Calculated properties

When Sn-site Co in SrSnO3 (strontium tin oxide) (space group #74) is calculated with r²SCAN with HSE06 band edges (remark: further charges may be stable; The perfect crystal gains by a distortion that a defect or a carrier set off in another calculation, so it is probably unstable at 0 K, and these numbers are for the undistorted form), the charge-state transition level (-/2-) referenced to the VBM is 2.98 eV and the charge-state transition level (-/2-) under the CBM is 0.49 eV.

We ran HSE06 on Au-site Sr in AuBaLaSe2Te (space group #63) and found that its charge-state transition level (+/0) referenced to the VBM is 1.73 eV and its charge-state transition level (+/0) under the CBM is 0.04 eV.

When Nb on Ti's site in Ba4PtTi2O10 (space group Cmce) is calculated with HSE06, the charge-state transition level (+/-) referenced to the VBM is 2.47 eV and the charge-state transition level (+/-) under the CBM is 1.23 eV.

We ran HSE06 on Cd-site Li in cadmium zinc sulfide Cd2ZnS3 (space group #44) (remark: further charges may be stable) and found that its charge-state transition level (+/-) referenced to the VBM is 0.30 eV and its charge-state transition level (+/-) under the CBM is 2.07 eV.

We ran r²SCAN with HSE06 band edges on interstitial Cd in CsRb2CdH5 (space group I4/mcm) (remark: further charges may be stable) and found that its charge-state transition level (2+/0) referenced to the VBM is 1.84 eV, its charge-state transition level (2+/0) under the CBM is 1.95 eV, its charge-state transition level (0/2-) referenced to the VBM is 3.21 eV and its charge-state transition level (0/2-) under the CBM is 0.58 eV.

We ran DD-RSH-CAM on an O vacancy defect in BaHI3O9 (space group #14) (4e site (0.23, 0.63, 0.49)) and found that its charge-state transition level (2+/0) referenced to the VBM is 2.52 eV and its charge-state transition level (2+/0) under the CBM is 3.62 eV.

We ran r²SCAN+rVV10 with HSE06 band edges on S-site F in tantalum palladium sulfide Ta2PdS6 (space group #12) (lattice site 4i, frac. coords [0.34, 0, 0.46]) and found that its charge-state transition level (+/0) referenced to the VBM is 0.29 eV and its charge-state transition level (+/0) under the CBM is 0.02 eV.

When an O vacancy defect adjacent to In-site Hf in c-indium sesquioxide is calculated with PBE0, the charge-state transition level (3+/2+) referenced to the VBM is 2.72 eV and the charge-state transition level (2+/+) referenced to the VBM is 2.76 eV.